- PdNi7Si8 in #8, -1% isotropic strain within the (010) plane: r2SCAN average DOS within approximately ±0.4 eV of the Fermi level 0.267 states/eV per atom, energy difference ΔE with respect to the unstrained lattice 1.867 meV/atom, average in-plane normal stress (+ tensile, − compressive) -1.939 GPa